Computed values

vapor-phase ligand metathesis of W(CH₃)₆ with Si₂H₆ giving WH(CH₃)₅ and CH₃SiH₂SiH₃ by transition-state theory with Eckart tunneling on ωB97M-V//ωB97X-D3(BJ) (remark: not checked against measurements) => log10 of the reaction probability per collision (100 °C, high-pressure limit) -15.2, log10 of the reaction probability per collision (200 °C, high-pressure limit) -13.4, log10 of the reaction probability per collision (300 °C, high-pressure limit) -12.3, log10 of the reaction probability per collision (400 °C, high-pressure limit) -11.4
formation of Si(OCH₂)(OCH₃)₃ and H₂O from Si(OCH₃)₄ and OH via gas-phase abstraction by transition-state theory with Eckart tunneling on ωB97M-V//ωB97X-D3(BJ) (remark: overstated, as the saddle lies below the reactants) => log10 of the reaction probability per collision (100 °C, high-pressure limit) -2.1, log10 of the reaction probability per collision (200 °C, high-pressure limit) -2.4, log10 of the reaction probability per collision (300 °C, high-pressure limit) -2.6, log10 of the reaction probability per collision (400 °C, high-pressure limit) -2.7
the gas-phase ligand exchange PtH(CH3)2Cp + BH3 → PtH2(CH3)Cp + BH2CH3 by transition-state theory with Eckart tunneling on ωB97M-V//ωB97X-D3(BJ) (remark: not checked against measurements; a lower saddle may exist) => log10 of the reaction probability per collision (100 °C, high-pressure limit) -14.5, log10 of the reaction probability per collision (200 °C, high-pressure limit) -12.4, log10 of the reaction probability per collision (300 °C, high-pressure limit) -11.1, log10 of the reaction probability per collision (400 °C, high-pressure limit) -10.1
gas-phase reaction Cu(acac)2 + Cl → Cu(CH₃C(O)CHC(CH₂)O)(acac) + HCl, acac: acetylacetonate by transition-state theory with Eckart tunneling on ωB97M-V//ωB97X-D3(BJ) (remark: not checked against measurements) => log10 of the reaction probability per collision (100 °C, high-pressure limit) -1.3, log10 of the reaction probability per collision (200 °C, high-pressure limit) -1.5, log10 of the reaction probability per collision (300 °C, high-pressure limit) -1.6, log10 of the reaction probability per collision (400 °C, high-pressure limit) -1.7
gas-phase protolysis MoHCp2F + HF → MoCp2F2 + H2 by transition-state theory with Eckart tunneling on ωB97M-V//ωB97X-D3(BJ) (remark: this method missed its lab check on rates) => log10 of the reaction probability per collision (100 °C, high-pressure limit) -27.5, log10 of the reaction probability per collision (200 °C, high-pressure limit) -22.4, log10 of the reaction probability per collision (300 °C, high-pressure limit) -19.0, log10 of the reaction probability per collision (400 °C, high-pressure limit) -16.7
vapor-phase ligand metathesis of HfH(CH₃O)₃ with AlH₃ giving HfH₂(CH₃O)₂ and AlH₂(CH₃O) by transition-state theory with Eckart tunneling on ωB97M-V//ωB97X-D3(BJ) (remark: not checked against measurements; in ωB97M-V at 300 °C it's limited by the products' separation, so only an upper bound; overstated, as the saddle lies below the reactants; the pair may be trapped as a complex) => log10 of the reaction probability per collision (100 °C, high-pressure limit) -4.5, log10 of the reaction probability per collision (200 °C, high-pressure limit) -3.0, log10 of the reaction probability per collision (300 °C, high-pressure limit) -2.1, log10 of the reaction probability per collision (400 °C, high-pressure limit) -1.6
vapor-phase ligand metathesis of WH₂Br₃ with AlH₃ giving WH₃Br₂ and AlH₂Br by transition-state theory with Eckart tunneling on ωB97M-V//ωB97X-D3(BJ) (remark: not checked against measurements; in ωB97M-V at 300 °C it's limited by collisions, so only an upper bound; overstated, as the saddle lies below the reactants; the pair may be trapped as a complex; strong spin-orbit coupling is left out) => log10 of the reaction probability per collision (100 °C, high-pressure limit) 0.0, log10 of the reaction probability per collision (200 °C, high-pressure limit) 0.0, log10 of the reaction probability per collision (300 °C, high-pressure limit) 0.0, log10 of the reaction probability per collision (400 °C, high-pressure limit) 0.0
gas-phase protolysis Mo((CH3)3CN)2(N(CH3)2)2 + N2H4 → Mo((CH3)3CN)2(N(CH3)2)(NH2NH) + HN(CH3)2 by transition-state theory with Eckart tunneling on ωB97M-V//ωB97X-D3(BJ) (remark: this method missed its lab check on rates) => log10 of the reaction probability per collision (100 °C, high-pressure limit) -12.4, log10 of the reaction probability per collision (200 °C, high-pressure limit) -11.3, log10 of the reaction probability per collision (300 °C, high-pressure limit) -10.5, log10 of the reaction probability per collision (400 °C, high-pressure limit) -9.8
homogeneous gas-phase protolytic reaction between In(CH₃O)₂(CH₃) and CH₃OH producing In(CH₃O)₃ and CH₄ by transition-state theory with Eckart tunneling on ωB97M-V//ωB97X-D3(BJ) (remark: this method missed its lab check on rates) => log10 of the reaction probability per collision (100 °C, high-pressure limit) -15.1, log10 of the reaction probability per collision (200 °C, high-pressure limit) -13.1, log10 of the reaction probability per collision (300 °C, high-pressure limit) -11.8, log10 of the reaction probability per collision (400 °C, high-pressure limit) -10.8
the gas-phase protolysis TiI4 + CH3C(O)OH → Ti(CH3C(O)O)I3 + HI by transition-state theory with Eckart tunneling on ωB97M-V//ωB97X-D3(BJ) (remark: this method missed its lab check on rates) => log10 of the reaction probability per collision (100 °C, high-pressure limit) -7.3, log10 of the reaction probability per collision (200 °C, high-pressure limit) -6.8, log10 of the reaction probability per collision (300 °C, high-pressure limit) -6.5, log10 of the reaction probability per collision (400 °C, high-pressure limit) -6.2
gas-phase protolysis Ir(MeCp)(cod) + N2H4 → Ir(NH2NH)(cod) + MeCpH, MeCpH: 1-methylcyclopentadiene, cod: 1,5-cyclooctadiene by transition-state theory with Eckart tunneling on ωB97M-V//ωB97X-D3(BJ) (remark: this method missed its lab check on rates) => log10 of the reaction probability per collision (100 °C, high-pressure limit) -25.3, log10 of the reaction probability per collision (200 °C, high-pressure limit) -21.1, log10 of the reaction probability per collision (300 °C, high-pressure limit) -18.4, log10 of the reaction probability per collision (400 °C, high-pressure limit) -16.5
abstraction reaction Al(C₂H₅)₃ + O → Al(C₂H₄)(C₂H₅)₂ + OH in the gas phase by transition-state theory with Eckart tunneling on ωB97M-V//ωB97X-D3(BJ) (remark: in ωB97M-V at 300 °C it's limited by collisions, so only an upper bound; overstated, as the saddle lies below the reactants; the pair may be trapped as a complex) => log10 of the reaction probability per collision (100 °C, high-pressure limit) 0.0, log10 of the reaction probability per collision (200 °C, high-pressure limit) 0.0, log10 of the reaction probability per collision (300 °C, high-pressure limit) 0.0, log10 of the reaction probability per collision (400 °C, high-pressure limit) 0.0
Pt(CH₃)₂(CO)₂ + HI → PtH(CH₃)₂I(CO)₂ (gas phase, oxidative addition) by transition-state theory with Eckart tunneling on ωB97M-V//ωB97X-D3(BJ) (remark: this method missed its lab check on rates; may be far slower at low pressure) => log10 of the reaction probability per collision (100 °C, high-pressure limit) -15.6, log10 of the reaction probability per collision (200 °C, high-pressure limit) -13.1, log10 of the reaction probability per collision (300 °C, high-pressure limit) -11.5, log10 of the reaction probability per collision (400 °C, high-pressure limit) -10.4
vapor-phase ligand metathesis of HfH₃(CH₃O) with SiH₄ giving HfH₄ and SiH₃OCH₃ by transition-state theory with Eckart tunneling on ωB97M-V//ωB97X-D3(BJ) (remark: not checked against measurements; in ωB97M-V at 300 °C it's limited by the products' separation, so only an upper bound) => log10 of the reaction probability per collision (100 °C, high-pressure limit) -19.3, log10 of the reaction probability per collision (200 °C, high-pressure limit) -15.2, log10 of the reaction probability per collision (300 °C, high-pressure limit) -12.5, log10 of the reaction probability per collision (400 °C, high-pressure limit) -10.6